Calculated properties

Within MACE-MPA-0 (machine-learned potential), HfWSe$_{8}$ (P422) is found to have a compression modulus of 43 GPa. Within PBEsol+D3(BJ), ordered AlSe$_{0.75}$S$_{0.25}$ (P3m1) (biaxially strained by -0.8% in the (0001) plane) is found to have a total energy per atom referenced to zero strain of 1.103 meV/atom and a mean in-plane stress (negative in compression) of -0.991 GPa. Within PET-OMat-S (machine-learned potential), NbMo3N4 (P-6m2) is found to have a volume of 10.3 Å3/atom. ordered Ge$_{0.25}$Si$_{0.75}$O$_{2}$ (C2/m) (biaxially strained by +2.4% in the (001) plane) was studied in PBEsol, where its lattice constant a equals 8.720 Å, its cell length b equals 5.624 Å, its lattice parameter c equals 4.175 Å, its density equals 4.621 g/cm3, its mean distance to the closest neighbouring atom equals 1.810 Å and its shortest Ge nearest-neighbour distance equals 1.891 Å.